First-principles data

Crystal & Space group & Theory & Remark & Result \\
\hline
Ni7Be & Fm-3m & r2SCAN meta-GGA & - & crystal density 8.53 g/cm³; formation energy ΔE$_{cp}$ relative to the most competing phases 45 meV atom⁻¹; total density of states (TDOS) at E$_{F}$ 0.97 per eV per atom \\
cubic Tb$_{7}$Al & Fm-3m, cubic & r2SCAN meta-GGA & 4f moments left out & net magnetization 0.00 μ_B/atom \\
trigonal Ag$_{2}$CrF$_{6}$ & P321, trigonal & r2SCAN meta-GGA & - & modulus of rigidity 12 GPa; E 34 GPa \\
rhombohedral AlSiTe & R-3m, rhombohedral & HSE06 with spin-orbit coupling & - & E$_{g}$,dir − E$_{g}$ (HSE06+SOC) 0.42 eV; SOC-induced band gap narrowing (HSE06) 0.06 eV \\
monoclinic Bi$_{2}$Hg$_{2}$TaO$_{4}$F$_{4}$ & P2$_{1}$/c, monoclinic & r2SCAN+rVV10 & - & width of the transparency window above the lowest plasmon 2.09 eV; hyperbolic bandwidth 1.71 eV; C* 27; CIE 1976 lightness (L*) 51; color coordinate a* 19; CIE 1976 colour parameter b* 19 \\
monoclinic MgSiBP$_{3}$ & Cc, monoclinic & G0W0@r2SCAN & - & calculated minimum direct band gap (G0W0+SOC) 2.60 eV; calculated difference between the direct and fundamental band gaps (G0W0+SOC) 0.28 eV \\
orthorhombic GdBiFe$_{2}$O$_{6}$ & Pmc2$_{1}$, orthorhombic & r2SCAN meta-GGA & - & crystal density 8.13 g/cm³; E$_{coh}$ per atom 5.37 eV atom⁻¹ \\
tetragonal NaTlO$_{2}$ & I-42d, tetragonal & r2SCAN with spin-orbit coupling & - & signed inversion gap at the r2SCAN level (positive if normal, negative if inverted) 0.71 eV \\